formula  system  method  remark  ²⁷Al principal hyperfine constant A_ii (smallest in magnitude) [MHz]  aluminum-27 A-tensor principal value ranked second by magnitude [MHz]  ²⁷Al principal hyperfine constant A_ii (largest in magnitude) [MHz]
theta-Al2O3  N–N complex (N_O–N_O), charge +1, spin 1/2, on the O site with 3 Al at a mean 1.79 Å and the O site with 3 Al at a mean 1.79 Å, about C2h symmetry, nucleus: Al with 4 O at 1.75 to 1.80 Å, 4.56 Å from the atom with the most spin, mean of 4 alike  HSE  this charge is never the stable one; the isotropic part lacks core polarization  1.01  1.09  2.06